| Formula | Space group | Case | Functional | Remark | E_vac − E_VBM [eV] |
|---|---|---|---|---|---|
| Sr2CdAs2 | Cmc21 | (100) slab, 8.8 Å film | r²SCAN+D3(BJ)-ATM | - | 3.8 |
| Ba2CrO3F | P4/nmm | (100) surface, 7.9 Å film | HISS | - | 4.2 |
| CuIrS2 | C2/m | (100) slab, 5.8 Å film | DFT-LDA | doubtful: the cells may differ in a second way, such as a distortion that only some of them made, so their differences needn't come from the stated change | 4.5 |
| Sc3Ga2N5 | Immm | (001) slab, 7.7 Å film | r²SCAN | - | 3.0 |